First-principles data

The reaction CH3* → CH3(g) (desorption of a radical) at a surface In atom on otherwise clean (110)-oriented InAs surface (a neighbouring As bears nothing, 1.57 nm² cell) was studied in rev-vdW-DF2//r²SCAN+rVV10 (remark: not checked against measurements), where its desorption energy equals 1.13 eV.